compound  space group  functional  result
orthorhombic Ni5La9O19  Pmma, #51  r²SCAN  volumetric mass density 7.08 g/cc; energy above the lowest-energy combination of other phases 2 meV per atom; atomisation energy per atom 6.31 eV/atom; N(E_F) 0.10 per eV per atom
AgBiO2  P21/m  r²SCAN+D4  volumetric mass density 8.26 g/cc; energy above the lowest-energy combination of other phases 23 meV per atom
hexagonal AlMg3Sr2  P63/mmc, #194  r²SCAN  volumetric mass density 2.62 g/cc; energy above the lowest-energy combination of other phases 20 meV per atom; atomisation energy per atom 2.19 eV/atom; N(E_F) 0.59 per eV per atom
AcSiSe3  P21/c  r²SCAN+rVV10  volumetric mass density 5.93 g/cc; energy above the lowest-energy combination of other phases -91 meV per atom; atomisation energy per atom 4.85 eV/atom
orthorhombic GaZrHf2N  Cmcm, #63  r²SCAN+rVV10  volumetric mass density 10.74 g/cc; energy above the lowest-energy combination of other phases 5 meV per atom; atomisation energy per atom 6.62 eV/atom; N(E_F) 0.48 per eV per atom
monoclinic KC3O4N3  P21/m, #11  r²SCAN  volumetric mass density 1.80 g/cc; energy above the lowest-energy combination of other phases 474 meV per atom; atomisation energy per atom 5.01 eV/atom
hexagonal InCu2Mg6  P-62m, #189  r²SCAN  volumetric mass density 3.72 g/cc; energy above the lowest-energy combination of other phases 87 meV per atom; atomisation energy per atom 2.29 eV/atom; N(E_F) 0.34 per eV per atom
tetragonal ordered Rb0.75Na0.25O2  I-42m, #121  r²SCAN+rVV10  volumetric mass density 3.12 g/cc; energy above the lowest-energy combination of other phases 50 meV per atom; atomisation energy per atom 3.12 eV/atom